## AuCl, two-dimensional structure, biaxial strain ε∥ = -1%
SCAN results
electron affinity: 3.21 eV

## VReSe4, two-dimensional structure
PBEsol results
electron affinity: 4.05 eV